Calculated properties

F_O defect in amorphous InGaZnO4 with a low mass density of 5.24 g cm⁻³, at an O site originally bonded to Ga at 1.86 Å, Ga at 1.88 Å, Zn at 2.04 Å | HSE06 (relaxed in HSE06) (remark: a learned potential made the glass; not checked against measurements; one site in one model; a lower form exists) | Fermi level, counted upwards from the conduction band minimum, at which the ion takes two electrons and parts into a neutral O vacancy and a distant ion (charge +1): 0.59 eV